Q: What does r²SCAN give for SrPtGa2Si (Imm2)?
A: The distance between the nearest platinum and silicon atoms is 2.47 Å, the distance between the nearest gallium and silicon atoms is 2.52 Å and the distance between the nearest strontium and gallium atoms is 3.25 Å.